Formula & Space group & Case & Theory & Average distance between the defect Be atom and 3 neighboring N atoms [Å] \\
\hline
wurtzite GaN & P63mc & As on N's site next to Be on Ga's site, charge 0, Cs symmetry & RPBE at r2SCAN's lattice & 1.721 \\
wurtzite AlN & P63mc & Be on Al's site, charge 0, C3v symmetry & HSE06 at r2SCAN's lattice & 1.720 \\